Simulation summary

Al solute atom at the [1-10]-axis Σ3 symmetric tilt CSL boundary on the (111) plane of bcc W, one solute atom per 0.70 nm² by DFT-PBEsol (remark: the same calculation in r2SCAN missed its lab check) -> segregation energy from a substitutional site in bulk W (negative if bound) (most stable site) -0.31 eV